DFT results

Rh on Nb's site in amorphous NbN (mean over sites) was studied in RPBE on r2SCAN geometries (remark: not checked against measurements; a learned potential made the glass), where its substitutional formation energy referenced to bulk Rh and bulk Nb equals 1.91 eV.